First-principles data

* CdZnO2 (010) in Cm, monoclinic, 8.5 Å thick: HSE electron affinity 4.59 eV
* Ta2AsP, (11-20) slab, about 10 Å thick, with antimony in place of the outermost arsenic: HSE electron affinity 4.31 eV
* chalcopyrite NaPN2 in I-42d, (110) surface, 8.8 Å film: r²SCAN electron affinity 2.09 eV
* SnSSe in P3m1, trigonal, ultrathin sheet, 2 layers thick: PBE+D3(BJ) electron affinity 5.45 eV